Computed values

A vacancy–F defect pair (V_Ge–F_O) in quartz-type GeO₂ (charge 0, spin 1/2, about C1 symmetry, nucleus: F with 1 Ge at 1.71 Å, part of the defect, 2.91 Å from the atom with the most spin) was studied in r²SCAN on HSE06 geometries, where its net spin on the atom (in its Voronoi cell) equals 0.000 electrons.
Within HSE06, a vacancy–Si defect pair (V_Al–Si_Al) in wurtzite AlN (P6₃mc, no. 186) (charge +1, spin 3/2, about C1 symmetry, nucleus: Si with 4 N at 1.70 to 1.79 Å, part of the defect, 5.02 Å from the atom with the most spin) (remark: the ground state is unsure) is found to have a net spin on the atom (in its Voronoi cell) of -0.001 electrons, a net s spin on the atom (in its PAW sphere) of -0.001 electrons, a net p spin on the atom (in its PAW sphere) of -0.001 electrons and a net d spin on the atom (in its PAW sphere) of 0.002 electrons.